Calculated properties

Q: What does rev-vdW-DF2 give for a two-dimensional structure of 2H-vanadium(IV) sulfide (number of layers: 1)?
A: The density of states within about 0.2 eV of the Fermi level is 0.462 states/eV per atom, the spin polarisation near the Fermi level is -10.52 % and the largest spin moment on one atom is 0.806 μB.

Q: What does AM05 give for the (100) face of orthorhombic Ag$_{3}$Sn (4.8-Å-thick slab)?
A: The density of states within about 0.2 eV of the Fermi level is 0.471 states/eV per atom.